Computed values

We ran LAK on r2SCAN geometries on an O atom (bonded to 3 In; 3.74 Å from the defect) at interstitial H (charge -1; as a hydroxyl; nearest metals Zn at 2.3 Å, Ga at 2.3 Å, In at 2.5 Å, Ga at 2.8 Å and In at 2.8 Å) in InGaZnO4 (amorphous, quench rate = 3 K/ps) (remark: such values missed their lab check; a learned potential made the glass; it may ionize in a larger cell; metals trap two of the electrons, and in HSE06 such forms are almost never as stable as charge +1) and found that its ¹⁷O QCC (C_Q) is 4.02 MHz.